Calculated properties

Q: What does DFT (r2SCAN) give for CaPt (space group P6₃/mmc, #194)?
A: The ρλ figure of merit along the worst transport axis is 36.0 ×10⁻¹⁶ Ω m².

Q: What does DFT (r2SCAN) give for Hf₃CP₂ (space group P3̄m1, #164)?
A: The ρλ figure of merit along the worst transport axis is 15.7 ×10⁻¹⁶ Ω m².

Q: What does DFT (r2SCAN) give for Ti₃NbIn₂ (space group Cmmm, #65)?
A: The ρλ figure of merit along the worst transport axis is 37.0 ×10⁻¹⁶ Ω m².

Q: What does DFT (r2SCAN) give for Y₂RhSi₃ (space group P6/mmm, #191)?
A: The ρλ figure of merit along the worst transport axis is 25.3 ×10⁻¹⁶ Ω m².